DFT results

MgZnSSe (R3m), +1.5% biaxial strain in the (10-10) plane by HSE => theoretical smallest direct gap 2.580 eV
LaW2SiGeC (P4mm) by GGA-PBEsol => density of states within about 0.4 eV of the Fermi level 0.443 states/eV per atom, highest zone-centre vibration of the computed cell 743.8 cm⁻¹, energy of mixing from LaW2Si2C and LaW2Ge2C in the P4/mmm structure -6.146 meV/atom